Calculated properties

Hg4Se3Te (R3m) by PET-MAD-S 1.6 (machine-learned potential) => ΔH_f -0.24 eV per atom
La3Ta2N5O2 (I4/mmm) by SCAN (remark: doubtful: it includes the strain energy of another functional's geometry) => ΔH_f -2.19 eV per atom
Fe3ZnCd2 (P4/mmm) by PBEsol => ΔH_f 0.25 eV per atom
Zr2HfTaC2N2 (C2/m) by HSE06 => ΔH_f -1.35 eV per atom
Rh7Sn3 (C2/m) by PBEsol => ΔH_f -0.32 eV per atom
Sc5CoGa4 (P4/mmm) by LDA (remark: doubtful: it includes the strain energy of another functional's geometry) => ΔH_f -0.62 eV per atom
IrCo2Ni2 (P4/n) by MACE-MPA-0 (machine-learned potential) => ΔH_f 0.01 eV per atom
BiNb2Te3 (P-3m1) by HSE06+D3(BJ) (remark: doubtful: it includes the strain energy of another functional's geometry) => ΔH_f 0.01 eV per atom
Ta6Pt7 (R-3m) by AM05 (remark: doubtful: it includes the strain energy of another functional's geometry) => ΔH_f -0.46 eV per atom
Sr6SiGeO2 (P4/mmm) by r²SCAN => ΔH_f -1.54 eV per atom
Au5Al (Pmmn) by PBEsol => ΔH_f -0.18 eV per atom
Hg2GeSe4 (I-42m) by rVV10 (remark: doubtful: it includes the strain energy of another functional's geometry) => ΔH_f -0.14 eV per atom